Formula & Space group & Case & Method & Remark & Result \\
\hline
Pa$_2$Co$_6$B & #225 & gap: HSE06 & Meep, on r2SCAN & - & mask's difference in best focus between two pitches 11.3 nm; contrast of the mask's dense lines 92.7 % \\
cubic silicon diphosphide & - & gap: HSE06 & Meep, on r2SCAN & - & mask's difference in best focus between two pitches 11.0 nm; contrast of the mask's dense lines 90.7 % \\
Hf$_2$CSb & #194 & gap: HSE06 & Meep, on PBEsol & - & mask's difference in best focus between two pitches 7.4 nm; contrast of the mask's dense lines 94.3 % \\
Sc$_3$Bi$_2$Te & #12 & gap: HSE06 & Meep, on r2SCAN & - & mask's difference in best focus between two pitches 8.0 nm; contrast of the mask's dense lines 94.7 % \\
fluorite-type cobalt disilicide & - & gap: HSE06 & Meep, on r2SCAN & - & mask's difference in best focus between two pitches 5.4 nm; contrast of the mask's dense lines 94.6 % \\
Ba$_2$GdRuO$_6$ & #225 & gap: HSE06 & an index that was given by hand & with an index that was given by hand & mask's difference in best focus between two pitches 15.8 nm; thickness for an optical density of 3 at 193 nm 155 nm; contrast of the mask's dense lines 100 %; film's refractive index n at 193 nm 2.00 \\
Ti$_2$B$_3$ & #63 & gap: HSE06 & Meep, on r2SCAN & - & mask's difference in best focus between two pitches 6.2 nm; contrast of the mask's dense lines 96.3 % \\
Hf$_3$AlC$_2$ MAX phase & #194 & gap: HSE06 & Meep, on r2SCAN & - & mask's difference in best focus between two pitches 6.3 nm; contrast of the mask's dense lines 96.4 % \\